formula & case & functional & result \\
\hline
the gas-phase protolysis WOF4 + (CH3)3CNH2 → WO((CH3)3CNH)F3 + HF & - & ωB97X-D3(BJ) & d(W-F) for the reacting bond of reactant 1 1.85 Å; Mayer bond order of the first reactant's reacting tungsten–fluorine bond 1.02; W Hirshfeld charge (first reactant) 1.01 e; r(H-N) for the reacting bond of reactant 2 1.02 Å; MBO(H–N) for the reacting bond in the second reactant 0.99 \\
the product complex of the gas-phase ligand exchange WF6 + In(CH3)3 → W(CH3)F5 + In(CH3)2F & singlet & ωB97X-D3(BJ) & r(W–F) of the scissile bond 2.06 Å; Mayer bond order of the reaction's scissile W–F bond 0.54; r(In–C) of the scissile bond 4.63 Å; Mayer bond order of the reaction's scissile In–C bond 0.00; W-C bond distance (bond that forms during the reaction) 2.13 Å; tungsten-carbon bond order from Mayer analysis for the bond that the reaction forms 1.07 \\